Calculated properties

Q: What does transition-state theory on optB88-vdW//r2SCAN+rVV10 give for the reaction HfCp(NMe2)3 → Hf(C5H5)(NMe2)2* + NMe2* (HfCp(NMe2)3 = (cyclopentadienyl)tris(dimethylamido)hafnium) at a full inhibitor layer of butanoic acid (bound by nPrCOOH → C4H7O2* + ½ H2; 6.1 per nm²), less one molecule per cell, on bare Cu(111) (1.48 nm² cell, gas at 10 Pa) (remark: not checked against measurements; a higher saddle may lie on the way; a surface atom is drawn up, over an unknown barrier; an unconfirmed saddle; the product can fall back, so it assumes a further step that takes 1 s; with estimated vibrations)?
A: The log10 of the net turnover frequency in s⁻¹ at 150 °C, neglecting competing reactions is -42.2, the log10 of the net turnover frequency in s⁻¹ at 250 °C, neglecting competing reactions is -37.5 and the log10 of the net turnover frequency in s⁻¹ at 350 °C, neglecting competing reactions is -34.2.

Task: estimate the transition-state theory on optB88-vdW//r2SCAN+rVV10 result for the reaction Cl* + Hf(MeCp)2Me(OMe) → Me* + Hf(MeCp)2Cl(OMe) (Hf(MeCp)2Me(OMe) = methoxo(methyl)bis(methylcyclopentadienyl)hafnium) on HfO2(-111) (monoclinic, chlorinated, terminal Cl 2.3/nm², bridging Cl 6.9/nm²) (1.31 nm² supercell, gas pressure 10 Pa) (remark: r2SCAN+rVV10 missed its lab check on sticking probabilities; includes the strain of a crowded layer).
Answer: log10 of the net turnover frequency in s⁻¹ at 150 °C, neglecting competing reactions -14.8, log10 of the net turnover frequency in s⁻¹ at 250 °C, neglecting competing reactions -12.8, log10 of the net turnover frequency in s⁻¹ at 350 °C, neglecting competing reactions -11.4 and log10 of the net turnover frequency in s⁻¹ at 450 °C, neglecting competing reactions -10.4

Q: What does transition-state theory on optB88-vdW//r2SCAN+rVV10 give for the reaction O-[C5H10F3Si]* + MoO2Cl2 → O-MoOCl2(O[C5H10F3Si])* at a full inhibitor layer of (dimethylamino)dimethyl(3,3,3-trifluoropropyl)silane (bound by SiMe2(C2H4CF3)(NMe2) + H* → SiC5H10F3* + C2H7N; 2.1 per nm²), less one molecule per cell, on OH-terminated amorphous SiO2 (4.1 OH nm⁻²) (1.45 nm² supercell, gas pressure 10 Pa) (remark: not checked against measurements; one patch of a glass that a learned potential made; the product can fall back, so it assumes a further step that takes 1 s; the slab has a lower form; with estimated vibrations)?
A: The log10 of the net turnover frequency in s⁻¹ at 250 °C, neglecting competing reactions is -9.6, the log10 of the net turnover frequency in s⁻¹ at 400 °C, neglecting competing reactions is -9.9 and the log10 of the net turnover frequency in s⁻¹ at 550 °C, neglecting competing reactions is -10.8.

Q: What does transition-state theory on HSE06-D3(BJ)//r2SCAN+rVV10 give for the reaction O-H* + ZnEt2 → O-ZnEt* + C2H6 (ZnEt2 = diethylzinc) at a full inhibitor layer of aniline (bound by aniline + OH* → C6H6N* + H2O; 4.5 per nm²) on OH-terminated amorphous Al2O3 (7.2 OH nm⁻²) (1.11 nm² supercell, gas pressure 10 Pa) (remark: not checked against measurements; one patch of a glass that a learned potential made; the slab has a lower form; with estimated vibrations)?
A: The log10 of the net turnover frequency in s⁻¹ at 150 °C, neglecting competing reactions is -18.9, the log10 of the net turnover frequency in s⁻¹ at 250 °C, neglecting competing reactions is -15.5 and the log10 of the net turnover frequency in s⁻¹ at 350 °C, neglecting competing reactions is -13.2.

Q: What does transition-state theory on optB88-vdW//r2SCAN+rVV10 give for the reaction C2H5S* → C2H4 + SH* at a full inhibitor layer of diethyl disulfide (bound by Et2S2 → 2 C2H5S*; 2.7 per nm²) on bare W(110) (1.48 nm² cell) (remark: r2SCAN+rVV10 missed its lab check on layers' densities and losses; the loss may only thin the layer; the product isn't quite the equation's; with estimated vibrations)?
A: The log10 of the net turnover frequency in s⁻¹ at 150 °C, neglecting competing reactions is -12.8, the log10 of the net turnover frequency in s⁻¹ at 250 °C, neglecting competing reactions is -7.8, the log10 of the net turnover frequency in s⁻¹ at 350 °C, neglecting competing reactions is -4.5 and the log10 of the net turnover frequency in s⁻¹ at 450 °C, neglecting competing reactions is -2.0.

Q: What does transition-state theory on ωB97M-V//r2SCAN+rVV10 give for the reaction O-H* + Mo(PhEt)2 → O-Mo(PhEt)(PhEt·H)* (Mo(PhEt)2 = bis(ethylbenzene)molybdenum) on β-Si3N4(0001) surface with OH and NH densities of 6.0 and 6.0 nm⁻², respectively (1.50 nm² supercell, gas pressure 10 Pa) (remark: r2SCAN+rVV10 missed its lab check on sticking probabilities; a lower path may exist; the product can fall back, so it assumes a further step that takes 1 s; the slab has a lower form)?
A: The log10 of the net turnover frequency in s⁻¹ at 150 °C, neglecting competing reactions is -11.7, the log10 of the net turnover frequency in s⁻¹ at 250 °C, neglecting competing reactions is -12.4, the log10 of the net turnover frequency in s⁻¹ at 350 °C, neglecting competing reactions is -12.8 and the log10 of the net turnover frequency in s⁻¹ at 450 °C, neglecting competing reactions is -13.1.

Q: What does transition-state theory on r2SCAN+rVV10 give for the reaction O-H* + MoO2Cl2 → O-MoO2Cl* + HCl at a full inhibitor layer of trimethoxy(propyl)silane (bound by Si(nPr)(OMe)3 + H* → SiC5H13O2* + CH4O; 2.0 per nm²), less one molecule per cell, on amorphous WO3 surface bearing 4.1 OH groups per square nanometer, a model of the native oxide on W metal (1.46 nm² supercell, gas pressure 10 Pa) (remark: not checked against measurements; from a constrained structure, not a true saddle; one patch of a glass that a learned potential made; the separated products may be too high; with estimated vibrations)?
A: The log10 of the net turnover frequency in s⁻¹ at 250 °C, neglecting competing reactions is 3.4, the log10 of the net turnover frequency in s⁻¹ at 400 °C, neglecting competing reactions is 2.6 and the log10 of the net turnover frequency in s⁻¹ at 550 °C, neglecting competing reactions is 2.1.

Task: estimate the transition-state theory on optB88-vdW//r2SCAN+rVV10 result for the reaction Mo(CO)6 → Mo(CO)5* + CO* at a full inhibitor layer of 1-hexyne (bound by BuCCH → C6H9* + ½ H2; 5.6 per nm²), less one molecule per cell, on clean (100)-oriented TiN surface (1.78 nm² supercell, gas pressure 10 Pa) (remark: not checked against measurements; from a constrained structure, not a true saddle; the product can fall back, so it assumes a further step that takes 1 s; with estimated vibrations).
Answer: log10 of the net turnover frequency in s⁻¹ at 150 °C, neglecting competing reactions -15.8, log10 of the net turnover frequency in s⁻¹ at 250 °C, neglecting competing reactions -15.8 and log10 of the net turnover frequency in s⁻¹ at 350 °C, neglecting competing reactions -15.8